{"compound": "manganese phosphorus triselenide", "space_group": "R-3, #148", "method": "r2SCAN+rVV10", "D_calc [g/cm^3]": 4.58, "formation energy with respect to competing phases [meV/atom]": -61, "E_coh per atom [eV per atom]": 3.53}
{"compound": "Sn7MoO16", "space_group": "C2", "method": "PBEsol", "D_calc [g/cm^3]": 6.86, "formation energy with respect to competing phases [meV/atom]": 58, "density of states at the Fermi energy [per eV per atom]": 0.14}
{"compound": "Sc4O4Se3", "space_group": "Amm2, #38", "method": "HSE06", "calculated bandgap energy [eV]": 1.4}
{"compound": "PHSF2", "space_group": "P21/c, #14", "method": "HSE06", "calculated min. direct gap [eV]": 5.62}
{"compound": "(112) LaMg6Ga2 surface", "space_group": "P4/mmm, #123", "method": "r²SCAN", "remark": "on (112), next to La", "r2SCAN activation energy for H2 dissociation from the gas phase [eV]": 0.02, "r2SCAN E_act for H2_ads dissociation [eV]": 0.16, "TS energy for H2 bond scission calculated with the r2SCAN meta-GGA [eV]": 0.02}
{"compound": "(010) C2H4O2SeS surface", "space_group": "Pc, #7", "method": "r2SCAN+rVV10", "IP [eV]": 5.6}
{"compound": "Ac2Au3Zn", "space_group": "Fmmm, #69", "method": "r²SCAN", "shear elastic modulus [GPa]": 20, "tensile modulus [GPa]": 55}
{"compound": "Sb2PSe2", "space_group": "C2/m, #12", "method": "r2SCAN+D4", "total magnetic moment per atom [μ_B/atom]": 0.0}
{"compound": "CaCd7Zn8Te12Se4", "space_group": "P1, #1", "system": "nonmagnetic calculation", "method": "HSEsol", "atomic volume [Å³/atom]": 30}
{"compound": "Ba8Pt8MoTe7O48", "space_group": "P312", "method": "r2SCANh", "atomic volume [Å³/atom]": 15}
{"compound": "Nd7DySe8", "space_group": "Fm-3m, #225", "method": "r2SCAN+rVV10", "formation enthalpy [eV per atom]": -2.1}
{"compound": "Hf2CdN", "space_group": "Cmcm, #63", "method": "r²SCAN", "atomic volume [Å³/atom]": 16}
{"compound": "(110) Heusler Co2VAl surface", "method": "r²SCAN", "ΔE_ads(H2O) at the r²SCAN level [eV]": -0.82, "ΔE_ads(NH3) at the r²SCAN level [eV]": -1.17, "H2O adsorption energy minus NH3 adsorption energy with the r2SCAN meta-GGA functional [eV]": 0.354}
{"compound": "CuZn3", "space_group": "P3m1", "method": "r²SCAN", "D_calc [g/cm^3]": 8.16, "formation energy with respect to competing phases [meV/atom]": 33, "E_coh per atom [eV per atom]": 2.13, "density of states at the Fermi energy [per eV per atom]": 0.23}
{"compound": "cubic BaZrO3", "space_group": "Pm-3m", "method": "the study of doping limits (r2SCAN, against HSE06's band edges)", "n-type doping limit (E_CBM − E_F) [eV]": -0.67, "p-type pinning energy relative to the VBM [eV]": 0.88}
{"compound": "galena (lead sulfide)", "system": "V_{S}[0] center", "method": "r2SCAN+rVV10", "M_tot(with vacancy) − M_tot(pristine) [μ_B]": 0.00}